formula & system & method & remark & result \\
\hline
OSG (SiCOH) with one methyl group per Si atom (modeled as Si22C22O33H66) & one Ar atom, TS geometry at one supercell's bottleneck, centred 1.87 Å from the nearest atom of the empty host, with a closest Ar–H contact of 2.63 Å & r²SCAN+rVV10 & the glass is a bond-switching model & harmonic wavenumber ν̃ of the highest-frequency guest mode in a rigid glass matrix 130 cm⁻¹; 2nd highest guest harmonic frequency in the frozen-host approximation 60 cm⁻¹ \\
Si27C18O45H54 supercell representing low-k OSG (SiCOH) with 2 terminal methyls per 3 Si & one CH4 molecule, one cell's bottleneck site, center-to-nearest-atom distance 1.98 Å in the unperturbed glass, closest contact pair H/H at 2.02 Å, evaluated at the saddle point & r²SCAN+rVV10 & the glass is a bond-switching model; one of the path's saddles is unconfirmed, so the barrier may be too low & harmonic vibrational frequency of the guest's 7th highest mode with the glass atoms frozen 1320 cm⁻¹; harmonic vibrational frequency of the guest's 8th highest mode with the glass atoms frozen 1310 cm⁻¹; harmonic vibrational frequency of the guest's 9th highest mode with the glass atoms frozen 1310 cm⁻¹; harmonic vibrational frequency of the guest's 10th highest mode with the glass atoms frozen 270 cm⁻¹; harmonic vibrational frequency of the guest's 11th highest mode with the glass atoms frozen 190 cm⁻¹; harmonic vibrational frequency of the guest's 12th highest mode with the glass atoms frozen 160 cm⁻¹ \\
amorphous phase of SiO2 & one Cl2 molecule, at the transition state in the bottleneck of one simulation cell, within a ring of 9 Si and 9 O, centered 2.17 Å from the nearest atom of the unperturbed glass, shortest contact Cl···O 2.71 Å & r²SCAN+rVV10 & a learned potential made the glass & harmonic wavenumber ν̃ of the highest-frequency guest mode in a rigid glass matrix 540 cm⁻¹; 2nd highest guest harmonic frequency in the frozen-host approximation 260 cm⁻¹; 3rd highest harmonic eigenfrequency of the guest with the glass immobilised 190 cm⁻¹; harmonic vibrational frequency of the guest's 4th highest mode with the glass atoms frozen 130 cm⁻¹; harmonic vibrational frequency of the guest's 5th highest mode with the glass atoms frozen 110 cm⁻¹ \\
amorphous HfAl2O5 & one H2O molecule, at one cell's lowest site, centred 2.26 Å from the nearest atom of the undisturbed glass, closest contact H to O 1.36 Å, at rest & r²SCAN+rVV10 & a learned potential made the glass; for the intact gas, which may also react with the glass & harmonic vibrational frequency of the guest's 7th highest mode with the glass atoms frozen 530 cm⁻¹; harmonic vibrational frequency of the guest's 8th highest mode with the glass atoms frozen 360 cm⁻¹; harmonic vibrational frequency of the guest's 9th highest mode with the glass atoms frozen 310 cm⁻¹ \\
Si32C16O48H32 model of organosilicate glass (SiCOH) in which one bridge in four is CH2 & one NH3 molecule, TS geometry at one supercell's bottleneck, centred 1.67 Å from the nearest atom of the empty host, with a closest H–O contact of 2.08 Å & r²SCAN+rVV10 & the glass is a bond-switching model & harmonic vibrational frequency of the guest's 7th highest mode with the glass atoms frozen 370 cm⁻¹; harmonic vibrational frequency of the guest's 8th highest mode with the glass atoms frozen 300 cm⁻¹; harmonic vibrational frequency of the guest's 9th highest mode with the glass atoms frozen 210 cm⁻¹; harmonic vibrational frequency of the guest's 10th highest mode with the glass atoms frozen 140 cm⁻¹; harmonic vibrational frequency of the guest's 11th highest mode with the glass atoms frozen 120 cm⁻¹ \\
amorphous phase of Si2N2O & one H2O molecule, at rest in the deepest energy well of a single cell, centered 3.14 Å from the closest atom of the undisturbed matrix, with a closest contact of 2.48 Å between H and N & r²SCAN+rVV10 & a learned potential made the glass; for the intact gas, which may also react with the glass & harmonic vibrational frequency of the guest's 7th highest mode with the glass atoms frozen 110 cm⁻¹; harmonic vibrational frequency of the guest's 8th highest mode with the glass atoms frozen 80 cm⁻¹; harmonic vibrational frequency of the guest's 9th highest mode with the glass atoms frozen 60 cm⁻¹ \\
a-C:H (36 at.% H, C96H54) & one CO2 molecule, TS for passage through one cell's bottleneck, a ring of 24 C, centre 2.03 Å from the closest atom of the undisturbed matrix, closest approach of guest O to host H 1.91 Å & r²SCAN+rVV10 & the glass is a bond-switching model; for the intact gas, which may also react with the glass & harmonic vibrational frequency of the guest's 7th highest mode with the glass atoms frozen 160 cm⁻¹; harmonic vibrational frequency of the guest's 8th highest mode with the glass atoms frozen 110 cm⁻¹ \\
PSG with a 1:8 P:Si atomic ratio (modeled as Si32P4O74) & one HF molecule, at the transition state in the bottleneck of one simulation cell, within a ring of 7 Si and 7 O, centered 2.52 Å from the nearest atom of the unperturbed glass, shortest contact H···O 1.80 Å & r²SCAN+rVV10 & the glass is a bond-switching model & harmonic wavenumber ν̃ of the highest-frequency guest mode in a rigid glass matrix 3700 cm⁻¹; 2nd highest guest harmonic frequency in the frozen-host approximation 640 cm⁻¹; 3rd highest harmonic eigenfrequency of the guest with the glass immobilised 590 cm⁻¹; harmonic vibrational frequency of the guest's 4th highest mode with the glass atoms frozen 210 cm⁻¹; harmonic vibrational frequency of the guest's 5th highest mode with the glass atoms frozen 180 cm⁻¹ \\
amorphous Ta2O5 & one Ar atom, at one cell's lowest site, centred 2.82 Å from the nearest atom of the undisturbed glass, closest contact Ar to O 2.92 Å, at rest & r²SCAN+rVV10 & a learned potential made the glass & harmonic wavenumber ν̃ of the highest-frequency guest mode in a rigid glass matrix 160 cm⁻¹; 2nd highest guest harmonic frequency in the frozen-host approximation 110 cm⁻¹; 3rd highest harmonic eigenfrequency of the guest with the glass immobilised 70 cm⁻¹ \\
a-Si:H with 10 at.% H (H12Si108 model) & one H2 molecule, static structure, most stable location in one simulation box, center-to-nearest-atom distance in undisturbed glass: 2.7 Å, shortest H···H contact: 2.37 Å & r²SCAN+rVV10 & a learned potential made the glass & harmonic wavenumber ν̃ of the highest-frequency guest mode in a rigid glass matrix 4310 cm⁻¹; 2nd highest guest harmonic frequency in the frozen-host approximation 240 cm⁻¹; 3rd highest harmonic eigenfrequency of the guest with the glass immobilised 160 cm⁻¹ \\
a-SiOCN (11 at.% H, Si40O40N18C10H14 supercell) & one H2O molecule, at one cell's bottleneck, in a ring of 9 Si, 2 C, 2 N and 5 O atoms, centred 2.24 Å from the nearest atom of the undisturbed glass, closest contact O to H 2.26 Å, at the transition state & r²SCAN+rVV10 & the glass is a bond-switching model; for the intact gas, which may also react with the glass & harmonic wavenumber ν̃ of the highest-frequency guest mode in a rigid glass matrix 3830 cm⁻¹; 2nd highest guest harmonic frequency in the frozen-host approximation 3730 cm⁻¹; 3rd highest harmonic eigenfrequency of the guest with the glass immobilised 1610 cm⁻¹; harmonic vibrational frequency of the guest's 4th highest mode with the glass atoms frozen 440 cm⁻¹; harmonic vibrational frequency of the guest's 5th highest mode with the glass atoms frozen 350 cm⁻¹; harmonic vibrational frequency of the guest's 6th highest mode with the glass atoms frozen 280 cm⁻¹ \\
B/P co-doped amorphous silica (3 B and 2 P per 14 Si, Si28B6P4O75 supercell) & one NH3 molecule, at rest in the deepest energy well of a single cell, centered 2.17 Å from the closest atom of the undisturbed matrix, with a closest contact of 1.67 Å between N and B & r²SCAN+rVV10 & the glass is a bond-switching model & harmonic wavenumber ν̃ of the highest-frequency guest mode in a rigid glass matrix 3520 cm⁻¹; 2nd highest guest harmonic frequency in the frozen-host approximation 3500 cm⁻¹; 3rd highest harmonic eigenfrequency of the guest with the glass immobilised 3400 cm⁻¹; harmonic vibrational frequency of the guest's 4th highest mode with the glass atoms frozen 1620 cm⁻¹; harmonic vibrational frequency of the guest's 5th highest mode with the glass atoms frozen 1620 cm⁻¹; harmonic vibrational frequency of the guest's 6th highest mode with the glass atoms frozen 1330 cm⁻¹ \\
amorphous phase of HfO2 & one N2 molecule, TS geometry at one supercell's bottleneck, centred 1.68 Å from the nearest atom of the empty host, with a closest N–O contact of 1.74 Å & r²SCAN+rVV10 & a learned potential made the glass; for the intact gas, which may also react with the glass; the gas reacts beyond the saddle; the gas is partly an ion, which semilocal DFT favours; a lower path may be missing & harmonic wavenumber ν̃ of the highest-frequency guest mode in a rigid glass matrix 1740 cm⁻¹; 2nd highest guest harmonic frequency in the frozen-host approximation 700 cm⁻¹; 3rd highest harmonic eigenfrequency of the guest with the glass immobilised 540 cm⁻¹; harmonic vibrational frequency of the guest's 4th highest mode with the glass atoms frozen 450 cm⁻¹; harmonic vibrational frequency of the guest's 5th highest mode with the glass atoms frozen 300 cm⁻¹ \\
amorphous hydrogenated silicon carbonitride (a-SiCN:H) containing 21 at.% hydrogen (Si46N32C26H28 model) & one CO molecule, at rest in the deepest energy well of a single cell, centered 2.15 Å from the closest atom of the undisturbed matrix, with a closest contact of 2.08 Å between O and H & r²SCAN+rVV10 & the glass is a bond-switching model; for the intact gas, which may also react with the glass & harmonic wavenumber ν̃ of the highest-frequency guest mode in a rigid glass matrix 2140 cm⁻¹; 2nd highest guest harmonic frequency in the frozen-host approximation 240 cm⁻¹; 3rd highest harmonic eigenfrequency of the guest with the glass immobilised 190 cm⁻¹; harmonic vibrational frequency of the guest's 4th highest mode with the glass atoms frozen 160 cm⁻¹; harmonic vibrational frequency of the guest's 5th highest mode with the glass atoms frozen 130 cm⁻¹; harmonic vibrational frequency of the guest's 6th highest mode with the glass atoms frozen 100 cm⁻¹ \\
FSG (SiOF) with 7 at.% F (modeled as Si36F8O68) & one H2O molecule, at the transition state in the bottleneck of one simulation cell, within a ring of 7 Si and 7 O, centered 2.08 Å from the nearest atom of the unperturbed glass, shortest contact H···O 2.17 Å & r²SCAN+rVV10 & the glass is a bond-switching model; one of the path's saddles is unconfirmed, so the barrier may be too low & harmonic wavenumber ν̃ of the highest-frequency guest mode in a rigid glass matrix 3850 cm⁻¹; 2nd highest guest harmonic frequency in the frozen-host approximation 3750 cm⁻¹; 3rd highest harmonic eigenfrequency of the guest with the glass immobilised 1600 cm⁻¹; harmonic vibrational frequency of the guest's 4th highest mode with the glass atoms frozen 410 cm⁻¹; harmonic vibrational frequency of the guest's 5th highest mode with the glass atoms frozen 360 cm⁻¹; harmonic vibrational frequency of the guest's 6th highest mode with the glass atoms frozen 260 cm⁻¹ \\
hydrogenated amorphous silicon carbide (SiC:H) with 42% H (modelled as Si40C44H60) & one triplet O2 molecule, at one cell's lowest site, centred 2.24 Å from the nearest atom of the undisturbed glass, closest contact O to H 2.32 Å, at rest & r²SCAN+rVV10 & the glass is a bond-switching model; the search can miss sites where the gas takes an electron or reacts & harmonic wavenumber ν̃ of the highest-frequency guest mode in a rigid glass matrix 1540 cm⁻¹; 2nd highest guest harmonic frequency in the frozen-host approximation 160 cm⁻¹; 3rd highest harmonic eigenfrequency of the guest with the glass immobilised 130 cm⁻¹; harmonic vibrational frequency of the guest's 4th highest mode with the glass atoms frozen 110 cm⁻¹; harmonic vibrational frequency of the guest's 5th highest mode with the glass atoms frozen 90 cm⁻¹; harmonic vibrational frequency of the guest's 6th highest mode with the glass atoms frozen 80 cm⁻¹ \\
amorphous phase of Si4O5N2 & one Xe atom, at rest in the deepest energy well of a single cell, centered 2.12 Å from the closest atom of the undisturbed matrix, with a closest contact of 3.06 Å between Xe and O & r²SCAN+rVV10 & a learned potential made the glass; bonds of the glass change & harmonic wavenumber ν̃ of the highest-frequency guest mode in a rigid glass matrix 100 cm⁻¹; 2nd highest guest harmonic frequency in the frozen-host approximation 60 cm⁻¹; 3rd highest harmonic eigenfrequency of the guest with the glass immobilised 40 cm⁻¹ \\
amorphous Si36O75H6 cell representing SiO2 with one OH per six silicon atoms & one N2 molecule, at rest in the deepest energy well of a single cell, centered 3.08 Å from the closest atom of the undisturbed matrix, with a closest contact of 2.91 Å between N and H & r²SCAN+rVV10 & the glass is a bond-switching model & harmonic wavenumber ν̃ of the highest-frequency guest mode in a rigid glass matrix 2490 cm⁻¹; 2nd highest guest harmonic frequency in the frozen-host approximation 120 cm⁻¹; 3rd highest harmonic eigenfrequency of the guest with the glass immobilised 110 cm⁻¹; harmonic vibrational frequency of the guest's 4th highest mode with the glass atoms frozen 100 cm⁻¹; harmonic vibrational frequency of the guest's 5th highest mode with the glass atoms frozen 90 cm⁻¹; harmonic vibrational frequency of the guest's 6th highest mode with the glass atoms frozen 50 cm⁻¹ \\
amorphous phase of Zr2Al2O7 & one H2O molecule, at rest in the deepest energy well of a single cell, centered 1.93 Å from the closest atom of the undisturbed matrix, with a closest contact of 1.76 Å between H and O & r²SCAN+rVV10 & a learned potential made the glass; for the intact gas, which may also react with the glass & harmonic vibrational frequency of the guest's 7th highest mode with the glass atoms frozen 400 cm⁻¹; harmonic vibrational frequency of the guest's 8th highest mode with the glass atoms frozen 370 cm⁻¹; harmonic vibrational frequency of the guest's 9th highest mode with the glass atoms frozen 280 cm⁻¹ \\
a-SiBCN (8 at.% H, Si28B24N54C8H10 supercell) & one Ar atom, at rest in the deepest energy well of a single cell, centered 2.98 Å from the closest atom of the undisturbed matrix, with a closest contact of 2.99 Å between Ar and H & r²SCAN+rVV10 & the glass is a bond-switching model & harmonic wavenumber ν̃ of the highest-frequency guest mode in a rigid glass matrix 110 cm⁻¹; 2nd highest guest harmonic frequency in the frozen-host approximation 50 cm⁻¹; 3rd highest harmonic eigenfrequency of the guest with the glass immobilised 50 cm⁻¹ \\
amorphous HfSiO4 & one H2O molecule, at one cell's bottleneck, centred 1.93 Å from the nearest atom of the undisturbed glass, closest contact H to O 1.71 Å, at the transition state & r²SCAN+rVV10 & a learned potential made the glass; for the intact gas, which may also react with the glass; the gas only turns or shifts at the saddle; the barrier is only a lower bound for its path & harmonic wavenumber ν̃ of the highest-frequency guest mode in a rigid glass matrix 3720 cm⁻¹; 2nd highest guest harmonic frequency in the frozen-host approximation 3240 cm⁻¹; 3rd highest harmonic eigenfrequency of the guest with the glass immobilised 1640 cm⁻¹; harmonic vibrational frequency of the guest's 4th highest mode with the glass atoms frozen 830 cm⁻¹; harmonic vibrational frequency of the guest's 5th highest mode with the glass atoms frozen 620 cm⁻¹; harmonic vibrational frequency of the guest's 6th highest mode with the glass atoms frozen 530 cm⁻¹ \\
non-crystalline silicon oxycarbide containing 9 atom % C but no H (simulation cell Si42C10O64) & one CH4 molecule, at rest in the deepest energy well of a single cell, centered 3.34 Å from the closest atom of the undisturbed matrix, with a closest contact of 2.77 Å between H and O & r²SCAN+rVV10 & the glass is a bond-switching model & harmonic wavenumber ν̃ of the highest-frequency guest mode in a rigid glass matrix 3120 cm⁻¹; 2nd highest guest harmonic frequency in the frozen-host approximation 3120 cm⁻¹; 3rd highest harmonic eigenfrequency of the guest with the glass immobilised 3120 cm⁻¹; harmonic vibrational frequency of the guest's 4th highest mode with the glass atoms frozen 3000 cm⁻¹; harmonic vibrational frequency of the guest's 5th highest mode with the glass atoms frozen 1540 cm⁻¹; harmonic vibrational frequency of the guest's 6th highest mode with the glass atoms frozen 1540 cm⁻¹ \\
organosilicate glass (SiCOH) with one methyl group to three Si (modelled as Si30C10O55H30) & one Cl2 molecule, at one cell's lowest site, centred 2.39 Å from the nearest atom of the undisturbed glass, closest contact Cl to H 2.69 Å, at rest & r²SCAN+rVV10 & the glass is a bond-switching model & harmonic wavenumber ν̃ of the highest-frequency guest mode in a rigid glass matrix 540 cm⁻¹; 2nd highest guest harmonic frequency in the frozen-host approximation 100 cm⁻¹; 3rd highest harmonic eigenfrequency of the guest with the glass immobilised 90 cm⁻¹; harmonic vibrational frequency of the guest's 4th highest mode with the glass atoms frozen 70 cm⁻¹; harmonic vibrational frequency of the guest's 5th highest mode with the glass atoms frozen 60 cm⁻¹; harmonic vibrational frequency of the guest's 6th highest mode with the glass atoms frozen 40 cm⁻¹ \\
amorphous phase of Al3O3N & one He atom, at rest in the deepest energy well of a single cell, centered 2.24 Å from the closest atom of the undisturbed matrix, with a closest contact of 2.32 Å between He and O & r²SCAN+rVV10 & a learned potential made the glass & harmonic wavenumber ν̃ of the highest-frequency guest mode in a rigid glass matrix 500 cm⁻¹; 2nd highest guest harmonic frequency in the frozen-host approximation 240 cm⁻¹; 3rd highest harmonic eigenfrequency of the guest with the glass immobilised 180 cm⁻¹ \\